arsenic pentachloride (Pmmn) / r²SCAN+rVV10 / effective hole mass parallel to b: 2.0 m_e / hole eff. mass (a direction): 8.8 m_e / hole effective mass along the c axis: 9.5 m_e
lithium rhodium iodide (LiRhI4) (C2/m) / r²SCAN+rVV10 shifted to the HSE06 gap / index of refraction along b at a wavelength of 589 nm: 3.72 / refractive index for 589 nm light polarised at an angle of 48° to the a-axis: 3.65 / principal refractive index at 589 nm (axis inclined 38° to c): 3.96
V-Ru-Ir compound V2Ru5Ir (Cm) / r2SCAN meta-GGA / interband ε2 at 0.5 eV: 117 / interband ε2 at 0.75 eV: 89 / interband ε2 at 1 eV: 75 / interband ε2 at 1.25 eV: 57 / interband ε2 at 1.5 eV: 49 / interband ε2 at 2 eV: 49
Ti-Ta-Al compound Ti5TaAl4 (P4/mmm) / r2SCAN meta-GGA / Ti 3d orbital occupancy per atom: 3.0 / DOS-weighted average of E − EF over occupied Ti 3d states: -1.50 eV / Ta 5d orbital occupancy per atom: 4.2 / DOS-weighted average of E − EF over occupied Ta 5d states: -1.39 eV / Al 3p orbital occupancy per atom: 2.4 / DOS-weighted average of E − EF over occupied Al 3p states: -2.97 eV
calcium bismuth manganese oxide (Ca2BiMnO6) (Cmc21) / r²SCAN+U / magnetization: 0.16 T
V2O3F3 (P1) / r²SCAN+U / electron effective mass along a: 1.4 m_e
lanthanum cobalt carbide (La3CoC4) (C2/m) / r2SCAN meta-GGA / principal component of the electric field gradient at the cobalt site: -6.87 ×10²¹ V/m² / asymmetry parameter η of the Co EFG tensor: 0.32 / magnitude of the Co quadrupole coupling constant: 69.8 MHz / frequency of the uppermost Co NQR line: 14.8 MHz
potassium manganese tin bromide (K2MnSnBr6) (R-3) / HSE06 hybrid DFT / calculated band gap: 3.2 eV
Ca2Pt3Sb (R-3m) / r2SCAN meta-GGA / interband ε2 at 0.5 eV: 105 / interband ε2 at 0.75 eV: 71 / interband ε2 at 1 eV: 37 / interband ε2 at 1.25 eV: 20 / interband ε2 at 1.5 eV: 13 / interband ε2 at 2 eV: 11
Ti-V-W compound TiV2W5 (I4/mmm) / r2SCAN meta-GGA / Ti 3d orbital occupancy per atom: 2.9 / DOS-weighted average of E − EF over occupied Ti 3d states: -1.58 eV / V 3d orbital occupancy per atom: 3.9 / DOS-weighted average of E − EF over occupied V 3d states: -1.54 eV / W 5d orbital occupancy per atom: 5.0 / DOS-weighted average of E − EF over occupied W 5d states: -2.27 eV
sodium silver magnesium fluoride (NaAgMgF4) (Imma) / HSE06 hybrid DFT / calculated smallest direct gap: 4.17 eV / calculated Eg (with SOC): 4.08 eV
strontium gallium tin selenide (Sr2GaSnSe5) (Cmc21) / r²SCAN+rVV10 / Bader partial charge averaged over Sr sites: 1.52 e / Bader partial charge averaged over Ga sites: 1.04 e / Bader partial charge averaged over Sn sites: 1.12 e / Bader partial charge averaged over Se sites: -1.04 e
potassium chromium tin oxide (KCrSnO4) (Pm) / r²SCAN+U / absolute value of the spin moment μS at the Cr site (SOC included): 2.48 μB
C10H10Cl6N2Os (Ibam) / r²SCAN+rVV10 / SOC-corrected cohesive energy: 4.63 eV per atom
nickel manganese chloride (Ni2MnCl6) (C2/m) / r²SCAN+U+rVV10 / Ni 3d orbital occupancy per atom: 8.3 / barycentre of the filled part of the Ni 3d band referenced to the valence band edge Ev: -3.60 eV / Mn 3d orbital occupancy per atom: 5.2 / barycentre of the filled part of the Mn 3d band referenced to the valence band edge Ev: -2.75 eV / Cl 3p orbital occupancy per atom: 5.6 / barycentre of the filled part of the Cl 3p band referenced to the valence band edge Ev: -2.73 eV
Ni-Pt-Zn compound NiPt2Zn4 (R-3m) / r2SCAN meta-GGA / ħω_p (intraband, unscreened): 6.11 eV / lowest principal unscreened plasma frequency: 5.64 eV / lowest plasmon energy ħω_pl: 13.71 eV / plasmonic figure of merit −ε′/ε″ at 633 nm: 0.80 / solar absorptance at zero transmittance: 31 % / VLT (10 nm film): 32 %
RbLiP2O6 (Fdd2) / r²SCAN + spin-orbit coupling / valence-band spin-splitting energy: 0.00 meV / energy separation of the spin-split conduction bands: 0.00 meV
Eu2GeS4 (P21/m) / r2SCAN meta-GGA / CBM effective mass: 0.62 m_e
sodium lead plutonium selenide (Na2Pb3PuSe6) (C2/m) / r²SCAN+rVV10 / E(VB) − E(VB−1) in the spin channel of the valence-band maximum: 0.11 eV
TiFeNi6 (P4/mmm) / r2SCAN meta-GGA / ħω_p (intraband, unscreened): 3.36 eV / lowest plasmon energy ħω_pl: 11.81 eV / plasmonic figure of merit −ε′/ε″ at 633 nm: 0.11 / solar absorptance at zero transmittance: 34 % / VLT (10 nm film): 10 % / width of the hyperbolic region: 0.00 eV
YPt2In7 (I4/mmm) / r2SCAN meta-GGA / ρλ along the worst axis: 24.5 ×10⁻¹⁶ Ω m²
Sc3Hf3FeBi2 (P-62m) / r2SCAN meta-GGA / intraband plasma frequency: 1.99 eV / root mean square (RMS) electron velocity on the Fermi surface: 3.18 ×10⁵ m/s / bulk resistivity × electron mean free path: 41.4 ×10⁻¹⁶ Ω m² / ωp,min: 1.39 eV / highest plasma frequency ωp in any direction: 2.83 eV / resistivity × MFP along the best axis: 20.4 ×10⁻¹⁶ Ω m²
Ba2Sb2S5 (Ima2) / r²SCAN+rVV10 shifted to the HSE06 gap / index of refraction for a-polarized light (589 nm): 3.41 / index of refraction along b at a wavelength of 589 nm: 3.18 / c-axis refractive index at 589 nm: 3.24
Zr5CS5 (C2/m) / HSE06 hybrid DFT / calculated band gap: 0.0 eV
ordered BaSe0.2S0.8 (Immm) / r²SCAN+rVV10 shifted to the HSE06 gap / zero-frequency electronic refractive index: 2.12 / optical dielectric constant: 4.50 / index of refraction n for 589 nm light: 2.23 / birefringence Δn at long wavelengths: 0.001 / Δn(589 nm): 0.001 / Vd: 13
copper ruthenium oxide (CuRuO3) (Im-3), Ru-99 Mossbauer data / r2SCAN meta-GGA / Ru Mössbauer shift δ (w.r.t. Ru metal): -0.29 mm/s / ruthenium nuclear quadrupole coupling e²Qq: -0.04 mm/s / principal component of the electric field gradient at the ruthenium site: -0.47 ×10²¹ V/m² / asymmetry parameter η of the Ru EFG tensor: 0.00
thallium indium bromide (TlIn3Br8) (C2/m) / r²SCAN+rVV10 / hole effective mass at 19° from the normal to the bc plane: 2.8 m_e / hole mass 19° off the c-axis: 5.0 m_e / effective hole mass parallel to b: 7.2 m_e
Hf-Zr-Rh-Pd compound HfZrRhPd (F-43m) / r2SCAN meta-GGA / ħω_p (intraband, unscreened): 5.95 eV / lowest plasmon energy ħω_pl: 11.64 eV / plasmonic figure of merit −ε′/ε″ at 633 nm: 1.1 / solar absorptance at zero transmittance: 36 % / VLT (10 nm film): 52 % / ⟨ε2^inter⟩ (800–2500 nm): 30
Ag3Br2F (Cmc21) / r2SCAN meta-GGA / electron effective mass along b: 0.24 m_e / me* along c: 0.27 m_e / electron effective mass along a: 0.32 m_e
PtSe2 (Cmcm) / r2SCAN meta-GGA / ⟨ε2^inter⟩ (800–2500 nm): 12
yttrium scandium zirconium nitride (Y2ScZrN4) (P2/m) / r2SCAN meta-GGA / width of the hyperbolic region: 0.00 eV / ⟨ε2^inter⟩ (800–2500 nm): 0.89
Sc-Zr-Co-Ir compound ScZrCoIr (F-43m), Ir-193 Mossbauer data / r2SCAN meta-GGA / Ir Mössbauer shift δ (w.r.t. Ir metal): 2.13 mm/s / Ir quadrupole splitting: 0.00 mm/s